Simulation summary

Task: estimate the r2SCAN+rVV10 result for V6Si5(010) [Ibam] on RhF3(10-14) [R-3c] (remark: this method failed a lab check: work of separation).
Answer: work of separation 4.01 J/m^2

Q: What does r2SCAN+rVV10 give for Na(110) on a Sr2TiO4(001) substrate (remark: this method failed a lab check: a work of adhesion's change between two substrates)?
A: The work of separation is 0.590 J/m^2, the min(W_sep, 2γ_metal) is 0.526 J/m^2 and the wetting angle is 0 degrees.

Q: What does r2SCAN+rVV10 give for CaHCl(001) [P4/nmm] on Rb2S(110) [Fm-3m]?
A: The work of separation is 0.212 J/m^2, the minimum atom–atom distance between film and substrate is 3.25 angstrom and the interface dipole Δ is 0.542 eV.

Q: What does r2SCAN+rVV10 give for Pnma SrZrO3(010) on Fm-3m PbS(100)?
A: The work of separation is 1.30 J/m^2, the minimum atom–atom distance between film and substrate is 2.68 angstrom and the interface dipole Δ is -0.652 eV.

Q: What does r2SCAN+rVV10 give for C2/c SrAl4O7(001) on F-43m BN(110)?
A: The work of separation is 1.60 J/m^2, the minimum atom–atom distance between film and substrate is 1.45 angstrom and the interface dipole Δ is -1.84 eV.

Q: What does r2SCAN+rVV10 give for V2MoO8(010) [Cmm2] on Si(110) [Fd-3m]?
A: The work of separation is 2.54 J/m^2, the minimum atom–atom distance between film and substrate is 1.68 angstrom and the interface dipole Δ is 1.51 eV.

Q: What does r2SCAN+rVV10 give for Co(0001) [P6_3/mmc] on MgPSe3(0001) [R-3] (remark: this method failed a lab check: work of separation)?
A: The work of separation is 1.17 J/m^2.

Task: estimate the r2SCAN+rVV10 result for SrSn(010) [Cmcm] on Zr2Ni(110) [I4/mcm].
Answer: work of separation 1.62 J/m^2, minimum atom–atom distance between film and substrate 3.18 angstrom and contact potential difference -1.34 eV